Calculated properties

Calculations on the reaction O-H* + Mo(MeCp)(CO)2(NO) → O-Mo(CO)2(NO)* + MeCpH (Mo(MeCp)(CO)2(NO) = dicarbonyl(methylcyclopentadienyl)(nitrosyl)molybdenum) on methylated amorphous SiO2 (a model of SiOCH), with 2.8 Si-CH3 and 1.4 OH per nm² (1.45 nm² cell, gas at 10 Pa) with transition-state theory on r²SCAN+rVV10 (remark: not checked against measurements; one patch of a glass that a learned potential made; the slab may have a lower form) yield an Arrhenius activation energy for product desorption into the gas phase at 250 °C of 1.05 eV, a log10(A_des / s⁻¹) for the gaseous product at 250 °C of 18.5 and a log10 of the rate coefficient for desorption of the gaseous product in s⁻¹ at 250 °C of 8.4.